At the r2SCAN+rVV10 level, a single Cr atom adsorbed on clean TiN(100) (remark: the program warned about an electronic state) shows a shortest adatom–N bond length at the saddle point of the hop with the lowest activation energy of 2.54 Å, an elevation above the unadsorbed surface's outermost atom at the activated state of the easiest hop of 2.11 Å, an atoms-in-molecules (AIM) charge at the saddle point of the minimum-barrier hop of 0.18 e and an abs(ms) of the adatom from Hirshfeld partitioning, saddle point of the lowest-barrier hop of 5.10 Bohr magnetons.

According to r2SCAN+rVV10, a single O atom adsorbed on the pristine β-Si3N4(0001) surface (remark: the surface is metastable, as it has a lower form) has a nearest-neighbor N distance at the lowest-energy site of 1.61 Å, a had at the global-minimum site (zero at the clean surface's outermost atom) of 0.60 Å, a QTAIM (Bader) charge at the minimum-energy site of -0.95 e and a size of the adatom's Hirshfeld spin moment at its lowest-energy binding site of 0.00 Bohr magnetons.

At the r2SCAN+rVV10 level, a single Co atom adsorbed on clean AlN(10-10) (remark: functionals disagree on its spin) shows a nearest-neighbor N distance at the lowest-energy site of 1.92 Å, a had at the global-minimum site (zero at the clean surface's outermost atom) of 1.59 Å, a QTAIM (Bader) charge at the minimum-energy site of -0.04 e and a size of the adatom's Hirshfeld spin moment at its lowest-energy binding site of 2.67 Bohr magnetons.

According to r2SCAN+rVV10, a single W adatom on monolayer h-BN has a nearest-neighbor N distance at the lowest-energy site of 2.72 Å, a had at the global-minimum site (zero at the clean surface's outermost atom) of 2.74 Å, a QTAIM (Bader) charge at the minimum-energy site of 0.08 e and a size of the adatom's Hirshfeld spin moment at its lowest-energy binding site of 5.56 Bohr magnetons.

According to r2SCAN+rVV10, a single Mn atom adsorbed on clean GaN(10-10) has a nearest-neighbor N distance at the lowest-energy site of 2.02 Å, a had at the global-minimum site (zero at the clean surface's outermost atom) of 1.67 Å, a QTAIM (Bader) charge at the minimum-energy site of 0.63 e and a size of the adatom's Hirshfeld spin moment at its lowest-energy binding site of 4.97 Bohr magnetons.